We ran DFT (r2SCAN) on Pt(Ta) in orthorhombic SrBi2Ta2O9 [Cmc21, orthorhombic] and found that its net atomic charge of Pt from Bader analysis, defect charge state +5 is 2.10 e, its net atomic charge of Pt from Bader analysis, defect charge state +4 is 2.12 e, its net atomic charge of Pt from Bader analysis, defect charge state +1 is 2.01 e, its net atomic charge of Pt from Bader analysis, defect charge state 0 is 1.87 e, its net atomic charge of Pt from Bader analysis, defect charge state -1 is 1.71 e and its net atomic charge of Pt from Bader analysis, defect charge state -3 is 1.03 e.